First-principles data

HSE06 ΔSCF on r²SCAN+rVV10 geometries gives an N atom (in C12H31N4W; bonded to H, 2 C and W; donating an H bond to O) of reacted W(NtBu)2(NMe2)2 (turned into C12H31N4W (with H from the slab, on O)) on α-quartz SiO2(0001) with 9.7 geminal silanols per nm² (coverage 0.70 per nm²) (remark: not checked against measurements; other products may be lower) a core-level N 1s binding-energy shift (relative to N bonded to 2 C and W in gaseous W(NtBu)2(NMe2)2) of 1.91 eV.
HSE06 ΔSCF on r²SCAN geometries gives a vacant Si site in β-silicon nitride (charge -2, on the N site with 3 Si at 1.73 Å, atom: N with 1 N at 1.52 Å and 2 Si at 1.72 to 1.77 Å, part of the defect) (remark: such values missed their lab check) a core-level N 1s binding-energy shift (relative to the mean over N's sites in the perfect crystal) of 0.21 eV.